compound & space group & system & theory & result & experiment \\
\hline
zinc iridium telluride (Zn$_3$Ir$_4$Te$_9$) & R3 & - & DFT-r2SCAN & density 8.84 g/cm³; energy above competing phases 195 meV/atom; cohesive energy 3.54 eV/atom & - \\
sodium iron fluoride (NaFeF$_3$) & Pnma & - & r2SCAN+rVV10 & density 3.81 g/cm³; energy above competing phases 26 meV/atom; cohesive energy 4.38 eV/atom & - \\
perovskite InBiO$_3$ & Pna2$_1$ & - & DFT-r2SCAN & density 8.73 g/cm³; energy above competing phases 29 meV/atom; cohesive energy 4.18 eV/atom & - \\
silver nickel iron fluoride (AgNiFeF$_6$) & P4/nmm & - & r2SCAN+U & density 4.62 g/cm³; energy above competing phases 46 meV/atom & - \\
CoBaSi$_2$O$_6$ & C2/c & - & r2SCAN+U & density 4.07 g/cm³; energy above competing phases 37 meV/atom & - \\
AuAsF$_8$ & P$\bar{1}$ & - & r2SCAN+D4 & density 4.62 g/cm³; energy above competing phases 10 meV/atom & - \\
CmTiTa$_3$C$_5$ & R3m & - & DFT-r2SCAN & density 12.64 g/cm³; energy above competing phases 24 meV/atom; cohesive energy 7.72 eV/atom; states at Fermi level 0.23 per eV per atom & - \\
Cr$_2$S$_2$Cl & Pnma & - & DFT-r2SCAN & density 3.55 g/cm³; energy above competing phases 39 meV/atom; cohesive energy 3.93 eV/atom & - \\
manganese niobium tungsten oxide (MnNbWO$_6$) & P4$_2$nm & - & r2SCAN+U & density 6.77 g/cm³; energy above competing phases 20 meV/atom & - \\
lithium hafnium vanadium oxide (Li$_2$HfV$_2$O$_5$) & C2/c & - & DFT-r2SCAN & density 6.49 g/cm³; energy above competing phases 39 meV/atom; cohesive energy 6.01 eV/atom & - \\
mercury gold oxide (HgAu$_2$O$_4$) & I4$_1$/a & - & r2SCAN+D4 & density 11.93 g/cm³; energy above competing phases -80 meV/atom & - \\
KCoVO4 & I-4 & - & r2SCAN+U & density 2.81 g/cm³ & - \\
TlMo3Te3 & P63/m & - & DFT-r2SCAN & density 7.76 g/cm³; energy above competing phases -93 meV/atom; cohesive energy 4.04 eV/atom & - \\
AuTaS4 & I4/mcm & - & rev-vdW-DF2 & density 7.48 g/cm³; energy above competing phases 227 meV/atom; states at Fermi level 0.09 per eV per atom & - \\
CoF4 & I4/mmm & - & r2SCAN+U & density 3.68 g/cm³; energy above competing phases 50 meV/atom; states at Fermi level 0.10 per eV per atom & - \\
Na$_3$SbTe$_4$ & P$\bar{4}$3m & - & DFT-PBE & density 2.54 g/cm³; energy above competing phases 104 meV/atom; cohesive energy 2.44 eV/atom & - \\
Li4MgP2 & R-3m & - & DFT-r2SCAN & density 1.81 g/cm³; energy above competing phases 75 meV/atom; cohesive energy 2.88 eV/atom & - \\
o-MnYO$_3$ & - & - & DFT-r2SCAN & density 5.64 g/cm³; energy above competing phases -39 meV/atom; cohesive energy 6.20 eV/atom & MnYO3 (hexagonal, P63cm): density 5.14 g/cm³ (single crystal) \\
niobium ruthenium iridium silicide (NbRuIrSi) & Cmc2$_1$ & - & DFT-r2SCAN & density 11.79 g/cm³; cohesive energy 6.80 eV/atom; states at Fermi level 0.40 per eV per atom & - \\
strontium niobium oxide (SrNb$_3$O$_6$) & P6$_3$22 & spin-restricted & DFT-r2SCAN & density 5.44 g/cm³; cohesive energy 6.68 eV/atom; states at Fermi level 0.212 per eV per atom & - \\
chromium ruthenium rhodium antimonide (CrRuRhSb) & F$\bar{4}$3m & - & DFT-r2SCAN & density 10.34 g/cm³; energy above competing phases 75 meV/atom; cohesive energy 4.63 eV/atom; states at Fermi level 0.52 per eV per atom & - \\
lutetium palladium phosphide (LuPdP) & P$\bar{6}$2m & - & DFT-r2SCAN & density 10.13 g/cm³; energy above competing phases 19 meV/atom; cohesive energy 5.26 eV/atom; states at Fermi level 0.10 per eV per atom & - \\
Fe2NiP & I-4 & - & DFT-r2SCAN & density 7.52 g/cm³; energy above competing phases 15 meV/atom; cohesive energy 4.66 eV/atom; states at Fermi level 0.57 per eV per atom & - \\
Sr$_2$SiO$_4$ & Pnma & - & DFT-r2SCAN & density 3.96 g/cm³; cohesive energy 6.05 eV/atom & density 4.5 g/cm³ (orthorhombic, 298 K) \\